Calculated properties

formula; space group; system; method; result
Ca2Co4B4ON; Cmmm; -; DFT-PBEsol; "longitudinal speed of sound in a polycrystal 7.845 km/s; transverse speed of sound in a polycrystal 4.264 km/s; elastic Debye temperature 655.1 K"
K2TlInBr4; P2/m; -; DFT-HSE06; computed band gap 3.60 eV
Mg2In3; R-3m; -; DFT-r2SCAN; bulk modulus 46 GPa
Zr3In; P63/mmc; in the unit cell of Ti3In; mBEEF; computed band gap 0.00 eV